First-principles data

Within r2SCAN shifted to the HSE06 gap, trigonal Pu₂CeO₆ (P-3m1) is found to have a real part of the refractive index at 589 nm with the electric field perpendicular to c of 2.63 and a c-axis refractive index at 589 nm of 2.61.
orthorhombic FeRb₂Te₂ (Ibam) was studied in r2SCAN+rVV10, where its mean atoms-in-molecules (AIM) basin volume for Rb equals 31.0 Å3, its mean atoms-in-molecules (AIM) basin volume for Fe equals 15.6 Å3 and its mean atoms-in-molecules (AIM) basin volume for Te equals 54.4 Å3.
Within r²SCAN, RaCr5Se8 (C2/m) is found to have a magnetic polarization J of 0.61 T and a spin polarization at the Fermi level of 100 %.
Within r²SCAN, monoclinic Ca₂Si₅N₈ (P2₁) is found to have an average Ca Bader charge of 1.55 e, an average Si Bader charge of 3.19 e and an average N Bader charge of -2.38 e.
Within r²SCAN, orthorhombic TiRb₂O₃ (Cmcm) is found to have a minimum titanium–oxygen bond distance d_min of 1.77 Å and a minimum rubidium–oxygen bond distance d_min of 2.88 Å.
Within r²SCAN, GeSi (C2/m) is found to have a hole eff. mass (b direction) of 0.15 m0, a hole effective mass along a direction 2° from [101] of 0.32 m0 and a hole effective mass mh* at 21° from [001] of 0.40 m0.
Within r2SCAN+U shifted to the HSE06 gap, monoclinic AmFe₂CaO₆ (P2₁) is found to have a calculated onset energy in excess of the band gap Eg of 0.05 eV, a photon energy hν at the 10 per micron onset of direct absorption of 2.53 eV, an α_dir(589 nm) of 0.00 per μm and a maximum theoretical PV efficiency for a 0.5-micrometer-thick absorber (direct absorption only) of 16.8 %.
tetragonal Al₂ZnAuLa (I-4m2) was studied in r²SCAN, where its absolute value of eQV_zz/h at the zinc nucleus equals 10.3 MHz, its Zn NQR frequency ν_NQR (highest line) equals 3.09 MHz, its aluminum electric field gradient (Vzz) equals -0.49 ×10²¹ V/m², its asymmetry parameter η of the Al EFG tensor equals 0.24, its absolute value of eQV_zz/h at the aluminum nucleus equals 1.73 MHz and its Al NQR frequency ν_NQR (highest line) equals 0.512 MHz.